Simulation summary

1. monoclinic Na2H2Cl3F (Pm): r2SCAN (remark: doubtful: the cell and its end members may not have kept one structure) mixing energy relative to NaHF2 and NaHCl2 in the Pnnm structure 19.69 meV per atom
2. NaHClF (Pmn21): AM05 mixing energy relative to NaHF2 and NaHCl2 in the Pnnm structure 14.83 meV per atom